Computed values

compound & space group & theory & remark & ΔE_f [eV atom⁻¹] & experiment \\
\hline
V2Nb2CN3 & Pmm2 & SCAN & doubtful: it includes the strain energy of another functional's geometry & -1.0 & - \\
potassium hexafluorobismuthate(V) & P312 & PET-MAD-S 1.6 (machine-learned potential) & - & -2.4 & - \\
Sc2Al3N5 & Imm2 & PET-OMat-S (machine-learned potential) & - & -1.5 & - \\
SrMgAg2 & R-3m & BEEF-vdW & - & -0.3 & - \\
TiIrCoAl & F-43m & PET-OMat-S (machine-learned potential) & - & -0.8 & - \\
TiZr2S3Se3 & P3m1 & LDA & doubtful: it includes the strain energy of another functional's geometry & -1.4 & - \\
HfThI8 & I-4m2 & PET-MAD-S 1.6 (machine-learned potential) & - & -1.3 & - \\
Au5Ag & P-6m2 & HSE06 & - & 0.0 & - \\
Ni4AuAl3 & P4/mmm & LDA & - & -0.5 & - \\
Mg4InNbO8 & F-43m & r2SCAN & - & -2.8 & - \\
Sn4S2SeTe & Cm & LDA & - & -0.4 & - \\
HfPdCoSi2 & I-4m2 & LAK & - & -0.5 & - \\
Pt4S3Se3Te2 & P3m1 & r²SCAN+rVV10 & - & -0.4 & - \\
CaSb2S3O & Cm & r2SCAN & - & -1.1 & - \\
Al3N2As & P3m1 & HSE06 & - & -0.8 & - \\
Ti3MoSi2 & Cmmm & HSE06 & - & -0.6 & - \\
CuInSiS4 & I-4 & HSE06 & - & -0.7 & - \\
Ta2NbIr & P4/mmm & LDA+SOC & doubtful: it includes the strain energy of another functional's geometry & -0.4 & - \\
AlSn2GeC3N & Pm & LDA & - & 0.2 & - \\
Ca2AuP & Fm-3m & PET-OMat-S (machine-learned potential) & - & -0.9 & - \\
La2YHf & Pmmm & MS0 & - & 0.2 & - \\
cesium titanium(IV) chloride & Fm-3m & r2SCAN & - & -2.1 & formation enthalpy -1797 kJ/mol, or -2.069 eV/atom \\
La3GaO & P4/mmm & PBEsol & - & -1.4 & - \\
Pb3GeSi6 & R3m & LAK & doubtful: it includes the strain energy of another functional's geometry & 0.4 & - \\
LaPd2Sn2 & C2/m & PBEsol & - & -0.8 & - \\
ZrPtAg2 & Cmcm & rSCAN & doubtful: it includes the strain energy of another functional's geometry & -0.4 & - \\
Hf2TiSiC4 & P3m1 & AM05 & doubtful: it includes the strain energy of another functional's geometry & -0.1 & - \\
indium antimony telluride & I4/mmm & r2SCAN & - & -0.3 & - \\
H2InI2Br3 & P1 & LDA & doubtful: it includes the strain energy of another functional's geometry & -0.7 & - \\
Sc2Se2Te & Immm & PET-OMat-S (machine-learned potential) & - & -1.5 & - \\
MgGe2I6 & C2/m & LDA & - & -0.9 & - \\
W3Fe & R-3m & LDA & doubtful: it includes the strain energy of another functional's geometry & 0.2 & - \\